Calculated properties

| Formula | Symmetry | Case | Theory | Calculated widest gap near the Fermi level [eV] | Calculated gap between filled and empty levels [eV] |
|---|---|---|---|---|---|
| orthorhombic SiS2 | Ibam | v_S^{×}, 36-atom supercell | mBJ | 3.743 | 3.743 |